Computed values

1. KSbO2 (C2/c): DFT (r2SCAN) electronic permittivity by r2SCAN 3.56
2. CdK2GeO4 (I-42m): hybrid DFT (HSE06) computed band gap 3.4 eV
3. RhCoBeO4 (P4_122): DFT (r2SCAN) bulk modulus 230 GPa
4. Al2Ni7O10 (Pmma): r²SCAN+U formation energy -1.8 eV/atom
5. NaLaO4 (P-1): G0W0 from r²SCAN (with r²SCAN's spin-orbit coupling added) computed least direct gap by G0W0 with spin-orbit coupling 6.47 eV, computed excess of the least direct gap over the band gap by G0W0 with spin-orbit coupling 0.06 eV
6. AgLi48O22N (Pm), spin-unpolarized: DFT (r2SCAN) density 2.31 g/cm³, cohesive energy 3.74 eV/atom
7. Ca2PtSi3 (P6/mmm): DFT (r2SCAN) density 4.83 g/cm³, energy above competing phases -35 meV/atom, cohesive energy 4.82 eV/atom, states at Fermi level 0.25 per eV per atom
8. Sn3Sc2Br12 (Ia-3d): r²SCAN+rVV10 formation energy -1.3 eV/atom
9. Ta8InB2Te8 (Cm): DFT (r2SCAN) density 8.70 g/cm³, energy above competing phases 4 meV/atom, cohesive energy 5.59 eV/atom, states at Fermi level 0.40 per eV per atom
10. ZrCuGe2 (P4/nmm): DFT (r2SCAN) density 7.56 g/cm³, energy above competing phases -16 meV/atom, cohesive energy 4.84 eV/atom, states at Fermi level 0.40 per eV per atom
11. Sn16In31MoSbTe15 (P1), (001) face: r²SCAN+rVV10 surface energy 0.6 J/m2
12. SnZn2S4 (I-4), (211) face: DFT (r2SCAN) surface energy 0.6 J/m2